DFT results

Compound	Symmetry	Method	Static dielectric constant κ
Cs2HgTe	Fm-3m	DFT (PBEsol)	14.4